Simulation summary

Within SCAN+rVV10, monoclinic Sn2HfF8 (C2/m) (remark: doubtful: it relaxed to a cell whose proportions differ from the given one's by over 8%) is found to have a formation energy per atom of -3.16 eV per atom.